Simulation summary

formula, case, method, remark, result
InSb(110) (F-43m) contacted by YSi(111) (Cmcm), -, r2SCAN+rVV10 with HSE06 band edges, this method failed a lab check: a barrier's change between two metals on one substrate, electron barrier -0.26 eV; hole barrier 0.34 eV
Ir(001)–CaO(001) (rock salt type) interface, -, r2SCAN+rVV10, this method failed a lab check: a work of adhesion's change between two substrates, work of separation 1.25 J/m²; work of adhesion (at most twice the metal's surface energy) 1.25 J/m²; contact angle 130 degrees
MoSi2(001)/Si(110) contact with Sb dopant atoms on interfacial Si sites, incorporated dose: 1.59x10^14 at/cm2, DFT-HSE06, the contact is strongly strained; the reference site may not be converged; an idealized interface; the same calculation in r2SCAN failed its lab check, segregation energy (from the interior of Si) -1.10 eV; segregation energy (from the interior of MoSi2) -1.75 eV; partition energy (inside MoSi2 less inside Si) 0.65 eV
P6/mmm HfB2(10-11) on I41/amd TbAsO4(110), -, r2SCAN+rVV10, -, shortest distance across 1.45 Å; interface dipole -0.97 eV
Ir2Si(100) (Pnma) on a Pt(100) (Fm-3m) substrate, -, r2SCAN+rVV10, -, work of separation 4.75 J/m²; shortest distance across 2.44 Å; contact potential -1.24 eV
Im-3m Ta(110) on P63/mcm Y5Ge3(0001), -, r2SCAN+rVV10, -, work of separation 2.94 J/m²; shortest distance across 2.57 Å; contact potential 1.24 eV
AlInAs2(100) (P-4m2) [zincblende (110)] on top of InP(110) (F-43m), -, r2SCAN+rVV10 with dielectric-dependent hybrid r2SCAN band edges, not checked against measurements, valence offset (film less substrate) 0.22 eV; conduction offset (film less substrate) 0.28 eV
a-BNbO4/GaN heterojunction, -, dielectric-dependent PBE0, a learned potential made the glass, theoretical insulator gap 6.014 eV
Tl on CdSe(0001), -, DFT-r2SCAN, -, interface energy -0.04 J/m²
GaP0.5625As0.4375–AlP0.875As0.125 heterointerface on GaP0.5625As0.4375(001), -, HSE06 with spin–orbit coupling, -, electron barrier from the first layer into the second -0.668 eV; hole barrier from the first layer into the second 0.742 eV; theoretical first layer's gap 2.023 eV; theoretical second layer's gap 2.096 eV
TiAl(101)–Ti-terminated PbTiO3(100) (tetragonal perovskite type) interface, -, r2SCAN+rVV10, this method failed its lab check, work of separation 2.01 J/m²; work of adhesion (at most twice the metal's surface energy) 2.01 J/m²; contact angle 91 degrees
amorphous Al0.8Er0.2O1.5 on Si, -, dielectric-dependent PBE0, a learned potential made the glass; this method failed its lab check; 4f levels left out, theoretical insulator gap 6.831 eV